{"formula": "sodium monophosphide", "sg": "P2_12_12_1", "case": "Si_P, site 4a: 0.15 0.18 0.12", "xc": "r2SCAN with HSE06 band edges", "emission width at 300 K (electron capture at charge 0) [eV]": 0.26}
{"formula": "MgSrP3O2N5", "sg": "P2_1/c", "case": "V_N, Wyckoff position 4e at (0.32, 0.02, 0.7)", "xc": "r2SCAN with HSE06 band edges", "remark": "further charges may be stable", "zero phonon line (hole capture at charge 0) [eV]": 2.95, "relaxation energy (hole capture at charge 0) [eV]": 1.42, "mean phonon energy (hole capture at charge 0) [meV]": 66, "lower bound on the Huang Rhys factor (hole capture at charge 0)": 21.7, "classical barrier to nonradiative capture (hole capture at charge 0) [eV]": 0.41, "emission peak if radiative (hole capture at charge 0) [eV]": 1.52}
{"formula": "Si2(CN2)N2", "sg": "Aea2", "case": "interstitial Cu", "xc": "r2SCAN with HSE06 band edges", "remark": "further charges may be stable", "unpaired electrons (charge +2)": 1, "unpaired electrons (charge +1)": 0.00, "unpaired electrons (charge -1)": 0.00, "unpaired electrons (charge -3)": 0.00}
{"formula": "zinc-blende AlAs", "sg": "F-43m", "case": "Be on Al's site next to interstitial H", "xc": "HSE06 hybrid DFT", "binding energy (positive if they attract) (Fermi level at the valence band's top) [eV]": 0.95, "binding energy (positive if they attract) (Fermi level at mid-gap) [eV]": 0.94, "binding energy (positive if they attract) (between neutral defects) [eV]": 2.55}
{"formula": "zinc-blende InP", "sg": "F-43m", "case": "Si on In's site next to a vacancy of P", "xc": "HSE06 hybrid DFT", "remark": "at or just beyond a band edge in HSE06", "transition level above valence band (0/-1) [eV]": 1.42, "transition level below conduction band (0/-1) [eV]": -0.07}
{"formula": "Nb2Ca4O9", "sg": "P2_1/c", "case": "V_O, Wyckoff position 4e at (0.15, 0.67, 0.6)", "xc": "r2SCAN with HSE06 band edges", "remark": "further charges may be stable; By its imaginary polar vibration the perfect crystal would distort at 0 K, and these numbers are for the undistorted form", "zero phonon line (hole capture at charge +1) [eV]": 3.79, "relaxation energy (hole capture at charge +1) [eV]": 0.96, "mean phonon energy (hole capture at charge +1) [meV]": 78, "lower bound on the Huang Rhys factor (hole capture at charge +1)": 12.2, "classical barrier to nonradiative capture (hole capture at charge +1) [eV]": 2.10, "emission peak if radiative (hole capture at charge +1) [eV]": 2.83}
{"formula": "Mn2La3Sb3O14", "sg": "R-3m", "case": "(10-14) surface plane, half a plane of O termination above 2 O and LaMn2Sb and, on the other side, half a plane of O termination above La2Sb2O6", "xc": "r2SCAN+U", "mean surface energy [J/m²]": 1.27, "empty surface states below conduction bottom [eV]": 0.82, "mean tensile surface stress averaged over directions [N/m]": 0.9}
{"formula": "G-phase Co16Zr6Ge7", "case": "neutral V_Zr, Zr-rich", "xc": "r2SCAN meta-GGA", "unrelaxed formation energy [eV]": 4.49, "change of net moment [μB]": 0.0}
{"formula": "CuZrF6", "sg": "P-1", "case": "(100) surface, ending in half a plane of Cu over F, from the bulk band edges", "xc": "r2SCAN meta-GGA", "ionization energy [eV]": 8.03}
{"formula": "B-tantalum pentoxide", "case": "Rh_Ta", "xc": "r2SCAN with HSE06 band edges", "unpaired electrons (charge +4)": 0.00, "unpaired electrons (charge +3)": 1, "unpaired electrons (charge +2)": 2, "unpaired electrons (charge +1)": 3, "unpaired electrons (charge 0)": 2, "unpaired electrons (charge -1)": 1}
{"formula": "4H-silicon carbide", "case": "O_i-F_i pair", "xc": "HSE06 hybrid DFT", "binding energy (positive if they attract) (Fermi level at the valence band's top) [eV]": 1.18, "binding energy (positive if they attract) (Fermi level at mid-gap) [eV]": 1.23, "binding energy (positive if they attract) (Fermi level at the conduction band's bottom) [eV]": -0.06, "binding energy (positive if they attract) (between neutral defects) [eV]": 1.95}
{"formula": "BaSn2O3", "sg": "C2/c", "case": "O vacancy, site 4e at 0 0.63 0.25", "xc": "r2SCAN with HSE06 band edges", "remark": "further charges may be stable", "emission width at 300 K (electron capture at charge +1) [eV]": 0.38}